{"compound": "amorphous In-Ga-Zn oxide (In:Ga:Zn = 1:2:1)", "system": "Ga atom (bonded to 4 O; 3.69 Å from the defect) at an O vacancy holding one H (charge -1; as H on metal; the missing O was bonded to 3 In and 1 Ga; nearest metals Ga at 2.3 Å, In at 2.3 Å, In at 2.4 Å, In at 2.5 Å and Zn at 3.1 Å)", "method": "r2SCAN", "remark": "not checked against measurements; a learned potential made the glass; it may ionize in a larger cell; metals trap two of the electrons, and in HSE06 such forms are almost never as stable as charge +1; includes a lasting rearrangement of the glass; without the cell's charged background, about 0.2 eV higher per unit of positive charge; with the core hole its sign may differ", "initial-state gallium 1s core-electron binding energy minus its mean value in the film without defects [eV]": -0.24, "Ga 1s binding energy shift without final-state effects, relative to the same atom in the absence of the defect [eV]": 0.05}
{"compound": "amorphous 1:1:4 indium-gallium-zinc oxide", "system": "Ga atom (bonded to 4 O; 3.74 Å from the defect) at interstitial H (charge -1; as H on metal; nearest metals In at 1.8 Å, Ga at 2.4 Å, Zn at 2.6 Å, Zn at 2.7 Å and Ga at 3.3 Å)", "method": "r2SCAN", "remark": "not checked against measurements; a learned potential made the glass; usually not the lowest form at this charge; without the cell's charged background, about 0.2 eV higher per unit of positive charge; with the core hole its sign may differ", "initial-state gallium 1s core-electron binding energy minus its mean value in the film without defects [eV]": -0.60, "Ga 1s binding energy shift without final-state effects, relative to the same atom in the absence of the defect [eV]": -0.07}
{"compound": "amorphous indium-gallium oxide (1:2 In:Ga)", "system": "Ga atom (bonded to 5 O; 3.31 Å from the defect) at interstitial H (charge -1; as H on metal; nearest metals Ga at 1.5 Å, Ga at 2.1 Å, In at 2.8 Å, Ga at 2.8 Å and In at 2.9 Å)", "method": "r2SCAN", "remark": "not checked against measurements; a learned potential made the glass; usually not the lowest form at this charge; without the cell's charged background, about 0.2 eV higher per unit of positive charge; with the core hole its sign may differ", "initial-state gallium 1s core-electron binding energy minus its mean value in the film without defects [eV]": -0.41, "Ga 1s binding energy shift without final-state effects, relative to the same atom in the absence of the defect [eV]": -0.12}
{"compound": "Ga₂O₃ with an amorphous structure", "system": "Ga atom (bonded to 5 O; 3.46 Å from the defect) at interstitial H (charge -1; as H on metal; nearest metals Ga at 1.5 Å, Ga at 2.3 Å, Ga at 3.0 Å, Ga at 3.4 Å and Ga at 3.5 Å)", "method": "r2SCAN", "remark": "not checked against measurements; a learned potential made the glass; usually not the lowest form at this charge; includes a lasting rearrangement of the glass; without the cell's charged background, about 0.2 eV higher per unit of positive charge; with the core hole its sign may differ", "initial-state gallium 1s core-electron binding energy minus its mean value in the film without defects [eV]": 0.23, "Ga 1s binding energy shift without final-state effects, relative to the same atom in the absence of the defect [eV]": 0.13}
{"compound": "amorphous 2:1:1 indium-gallium-zinc oxide", "system": "Ga atom (bonded to 5 O; to 4 O without the defect; 2.39 Å from the defect) at interstitial H (charge -1; as a hydroxyl; nearest metals Ga at 2.4 Å, Zn at 2.6 Å, Ga at 2.6 Å, Ga at 2.6 Å and In at 2.9 Å)", "method": "r2SCAN", "remark": "not checked against measurements; a learned potential made the glass; the structure isn't a minimum in HSE06; metals trap two of the electrons, and in HSE06 such forms are almost never as stable as charge +1; includes a lasting rearrangement of the glass; without the cell's charged background, about 0.2 eV higher per unit of positive charge; with the core hole its sign may differ", "initial-state gallium 1s core-electron binding energy minus its mean value in the film without defects [eV]": 0.43, "Ga 1s binding energy shift without final-state effects, relative to the same atom in the absence of the defect [eV]": 0.41}
{"compound": "amorphous InGaZnO₄ with a low mass density of 4.75 g cm⁻³", "system": "Ga atom (neighbours O at 1.85, 1.86, 2.02 and 2.09 Å; H at 1.72 Å; nearest metal Zn at 2.91 Å; 1.72 Å from the defect) at interstitial H (charge -1; as H on metal; nearest metals Ga at 1.7 Å, Zn at 1.7 Å, Zn at 3.4 Å, In at 3.6 Å and Zn at 3.6 Å)", "method": "r2SCAN", "remark": "not checked against measurements; a learned potential made the glass; usually not the lowest form at this charge; without the cell's charged background, about 0.2 eV higher per unit of positive charge; with the core hole its sign may differ", "initial-state gallium 1s core-electron binding energy minus its mean value in the film without defects [eV]": -0.30, "Ga 1s binding energy shift without final-state effects, relative to the same atom in the absence of the defect [eV]": -0.66}
{"compound": "amorphous gallium-zinc oxide (5:1 Ga:Zn)", "system": "Ga atom (neighbours O at 1.90, 1.92, 1.93, 1.95 and 2.00 Å; nearest metal Ga at 2.89 Å; 2.28 Å from the defect) at an O vacancy (charge +2; the missing O was bonded to 1 Ga and 2 Zn; nearest metals Ga at 2.3 Å, Zn at 2.9 Å, Ga at 2.9 Å, Zn at 2.9 Å and Ga at 3.3 Å)", "method": "r2SCAN", "remark": "not checked against measurements; a learned potential made the glass; without the cell's charged background, about 0.2 eV higher per unit of positive charge; with the core hole its sign may differ", "initial-state gallium 1s core-electron binding energy minus its mean value in the film without defects [eV]": 0.42, "Ga 1s binding energy shift without final-state effects, relative to the same atom in the absence of the defect [eV]": 0.57}
{"compound": "amorphous In-Ga-Zn oxide (In:Ga:Zn = 1:3:2)", "system": "Ga atom (bonded to 4 O; 2.79 Å from the defect) at interstitial H (charge -1; as a hydroxyl; nearest metals Zn at 2.4 Å, In at 2.7 Å, In at 2.8 Å, Ga at 2.8 Å and Ga at 3.0 Å)", "method": "r2SCAN", "remark": "not checked against measurements; a learned potential made the glass; it may ionize in a larger cell; metals trap two of the electrons, and in HSE06 such forms are almost never as stable as charge +1; without the cell's charged background, about 0.2 eV higher per unit of positive charge; with the core hole its sign may differ", "initial-state gallium 1s core-electron binding energy minus its mean value in the film without defects [eV]": 0.39, "Ga 1s binding energy shift without final-state effects, relative to the same atom in the absence of the defect [eV]": -0.03}
{"compound": "amorphous 1:4:1 indium-gallium-zinc oxide", "system": "Ga atom (neighbours O at 1.88, 1.92, 1.93 and 2.32 Å; H at 1.53 Å; nearest metal Ga at 3.08 Å; 1.53 Å from the defect) at an O vacancy holding one H (charge -1; as H on metal; the missing O was bonded to 1 In and 2 Ga; nearest metals Ga at 1.7 Å, In at 1.8 Å, Ga at 2.3 Å, Ga at 3.2 Å and Ga at 3.3 Å)", "method": "r2SCAN", "remark": "not checked against measurements; a learned potential made the glass; metals trap two of the electrons, and in HSE06 such forms are almost never as stable as charge +1; without the cell's charged background, about 0.2 eV higher per unit of positive charge; with the core hole its sign may differ", "initial-state gallium 1s core-electron binding energy minus its mean value in the film without defects [eV]": -0.32, "Ga 1s binding energy shift without final-state effects, relative to the same atom in the absence of the defect [eV]": -0.29}
{"compound": "amorphous In-Ga oxide (In:Ga = 1:1)", "system": "Ga atom (bonded to 4 O; 2.65 Å from the defect) at an O vacancy (charge +2; the missing O was bonded to 1 In and 2 Ga; nearest metals Ga at 1.9 Å, In at 2.5 Å, Ga at 2.7 Å, In at 3.4 Å and Ga at 3.5 Å)", "method": "r2SCAN", "remark": "not checked against measurements; a learned potential made the glass; includes a lasting rearrangement of the glass; without the cell's charged background, about 0.2 eV higher per unit of positive charge; with the core hole its sign may differ", "initial-state gallium 1s core-electron binding energy minus its mean value in the film without defects [eV]": 0.31, "Ga 1s binding energy shift without final-state effects, relative to the same atom in the absence of the defect [eV]": 0.29}
{"compound": "amorphous indium-gallium oxide (1:5 In:Ga)", "system": "Ga atom (bonded to 4 O; 2.78 Å from the defect) at interstitial H (charge -1; as a hydroxyl; nearest metals Ga at 2.6 Å, Ga at 2.6 Å, Ga at 2.7 Å, Ga at 2.8 Å and Ga at 2.8 Å)", "method": "r2SCAN", "remark": "not checked against measurements; a learned potential made the glass; metals trap two of the electrons, and in HSE06 such forms are almost never as stable as charge +1; includes a lasting rearrangement of the glass; without the cell's charged background, about 0.2 eV higher per unit of positive charge; with the core hole its sign may differ", "initial-state gallium 1s core-electron binding energy minus its mean value in the film without defects [eV]": -0.45, "Ga 1s binding energy shift without final-state effects, relative to the same atom in the absence of the defect [eV]": 0.03}
{"compound": "amorphous 2:3:1 indium-gallium-zinc oxide", "system": "Ga atom (bonded to 5 O; 3.56 Å from the defect) at an O vacancy holding one H (charge +1; as H on metal; the missing O was bonded to 1 In and 2 Ga; nearest metals Ga at 1.8 Å, In at 2.2 Å, Ga at 2.9 Å, Ga at 3.4 Å and Ga at 3.6 Å)", "method": "r2SCAN", "remark": "not checked against measurements; a learned potential made the glass; includes a lasting rearrangement of the glass; without the cell's charged background, about 0.2 eV higher per unit of positive charge; with the core hole its sign may differ", "initial-state gallium 1s core-electron binding energy minus its mean value in the film without defects [eV]": -0.17, "Ga 1s binding energy shift without final-state effects, relative to the same atom in the absence of the defect [eV]": -0.15}
{"compound": "amorphous gallium-zinc oxide (1:2 Ga:Zn)", "system": "Ga atom (bonded to 4 O; 3.53 Å from the defect) at an O vacancy holding one H (charge +1; as H on metal; the missing O was bonded to 2 Ga and 1 Zn; nearest metals Ga at 1.7 Å, Zn at 2.9 Å, Ga at 3.0 Å, Zn at 3.4 Å and Zn at 3.4 Å)", "method": "r2SCAN", "remark": "not checked against measurements; a learned potential made the glass; without the cell's charged background, about 0.2 eV higher per unit of positive charge; with the core hole its sign may differ", "initial-state gallium 1s core-electron binding energy minus its mean value in the film without defects [eV]": -0.01, "Ga 1s binding energy shift without final-state effects, relative to the same atom in the absence of the defect [eV]": -0.27}
{"compound": "amorphous In-Ga-Zn oxide (In:Ga:Zn = 1:3:6)", "system": "Ga atom (bonded to 4 O; 3.69 Å from the defect) at an O vacancy holding one H (charge +1; as H on metal; the missing O was bonded to 1 Ga and 2 Zn; nearest metals Ga at 1.8 Å, Zn at 1.9 Å, Zn at 2.3 Å, Zn at 2.6 Å and Ga at 3.3 Å)", "method": "r2SCAN", "remark": "not checked against measurements; a learned potential made the glass; without the cell's charged background, about 0.2 eV higher per unit of positive charge; with the core hole its sign may differ", "initial-state gallium 1s core-electron binding energy minus its mean value in the film without defects [eV]": -0.29, "Ga 1s binding energy shift without final-state effects, relative to the same atom in the absence of the defect [eV]": 0.17}
{"compound": "amorphous Ga-Zn oxide (Ga:Zn = 1:1)", "system": "Ga atom (bonded to 4 O; 2.12 Å from the defect) at an O vacancy holding two H (charge +2; as one H on metal and a hydroxyl; the missing O was bonded to 2 Ga and 1 Zn; nearest metals Ga at 1.7 Å, Ga at 2.1 Å, Zn at 2.2 Å, Zn at 3.3 Å and Zn at 3.5 Å)", "method": "r2SCAN", "remark": "not checked against measurements; a learned potential made the glass; without the cell's charged background, about 0.2 eV higher per unit of positive charge; with the core hole its sign may differ", "initial-state gallium 1s core-electron binding energy minus its mean value in the film without defects [eV]": -0.38, "Ga 1s binding energy shift without final-state effects, relative to the same atom in the absence of the defect [eV]": -0.17}
{"compound": "amorphous gallium-zinc oxide (2:1 Ga:Zn)", "system": "Ga atom (bonded to 5 O; 3.57 Å from the defect) at an O vacancy (charge 0; the missing O was bonded to 3 Ga; nearest metals Ga at 1.6 Å, Ga at 1.7 Å, Ga at 2.4 Å, Ga at 2.8 Å and Zn at 3.1 Å)", "method": "r2SCAN", "remark": "not checked against measurements; a learned potential made the glass; includes a lasting rearrangement of the glass; with the core hole its sign may differ", "initial-state gallium 1s core-electron binding energy minus its mean value in the film without defects [eV]": -0.45, "Ga 1s binding energy shift without final-state effects, relative to the same atom in the absence of the defect [eV]": -0.28}